Computed values

According to DFT-PBEsol, diffusion of the interstitial F along the Σ5 (210)[001] symmetric tilt grain boundary in fluorite NiSi2 (remark: not checked against measurements; some host atoms leave their sites in the lowest form) has a defect segregation energy, E_seg, from the NiSi2 bulk to the boundary (negative for attraction) of -1.70 eV.